compound	space group	method	remark	result
monoclinic In₄K₄Po₃Te	Cm	PET-MAD-S 1.6 (machine-learned potential)	-	mean atomic volume 38.3 Å3/atom
orthorhombic AlB₃N₃P	Amm2	r2SCAN meta-GGA	doubtful	R at 589 nm 11.40 %; refractive index n (λ = 589 nm) 1.930; k (589 nm) 0.358